K2NaBi [P63/mmc], -2% biaxial strain in the (0001) plane; HSE06; theoretical smallest direct gap 0.396 eV; energy relative to the unstrained cell 3.688 meV/atom; mean in-plane stress, positive in tension -0.769 GPa
Cs2AuCl [P4/mmm]; DD-RSH-CAM; theoretical smallest direct gap 3.877 eV
zirconium ditelluride (ZrTe2) [P21/m]; HSEsol; theoretical smallest direct gap 0.782 eV
BiLuO3 [R3c]; BEEF-vdW; theoretical smallest direct gap 3.455 eV
ordered In0.25Al0.75P0.5As0.5 [P-4m2]; r²SCAN; theoretical smallest direct gap 1.656 eV
Tl3SO4F [P-43m]; HSE06; theoretical smallest direct gap 4.343 eV
roquesite (copper indium sulfide); evGW0@r2SCAN; theoretical smallest direct gap 0.518 eV; vs observed: band gap 1.5 eV (chalcopyrite, 298 K)
ordered In0.2Ga0.8P0.8Sb0.2 [R3m], in the unit cell of InGa4As4Sb; HSE06 (remark: doubtful); theoretical smallest direct gap 0.212 eV
Cd5ZnS4Te2 [P3m1]; HSE06; theoretical smallest direct gap 0.678 eV
In5Al2Sb7 [I-4m2]; r2SCAN0; theoretical smallest direct gap 1.561 eV
CaMgSn [F-43m]; HSE06; theoretical smallest direct gap 1.818 eV
B3As2Sb [I-4m2]; PBE0; theoretical smallest direct gap 2.300 eV
Mg2ZnCdSe4 [Cm]; HISS; theoretical smallest direct gap 3.012 eV
Ca3MgO4 [Cmmm], +1.6% uniaxial strain along [001], other dimensions held; DD-RSH-CAM; theoretical smallest direct gap 7.201 eV
AlP [P42/mnm], +3% uniaxial strain along [001], other dimensions held; HSE06; theoretical smallest direct gap 2.244 eV; vs observed: unstrained AlP (F-43m): smallest direct gap 3.62 eV
indium niobate (InNbO4) [C2/m], in the unit cell of GaNbO4; HISS; theoretical smallest direct gap 6.305 eV
thortveitite-type indium germanate [C2/m]; LDA; theoretical smallest direct gap 2.097 eV; vs observed: band gap 4.43 eV
Zr2SnPtS8 [P3m1]; PBEsol+U+SOC; theoretical smallest direct gap 1.132 eV
NaKSe [R-3m]; HSE06; theoretical smallest direct gap 2.258 eV
CaTl2Br4 [C2/m]; LDA; theoretical smallest direct gap 3.227 eV
AlBN2 [Pmc21], biaxial ε∥ = -1%, (001) plane; r2SCANh; theoretical smallest direct gap 6.154 eV
I2Br [C2], uniaxial strain ε = +1% along [010]; HSE12s+SOC; theoretical smallest direct gap 2.119 eV
NaBaSF [P4/nmm], uniaxial strain ε = +1.2% along [001]; HSE06; theoretical smallest direct gap 4.308 eV
ordered Ba0.25Ca0.75Se [P4/mmm], pressure: 2 GPa; r2SCAN+SOC; theoretical smallest direct gap 2.128 eV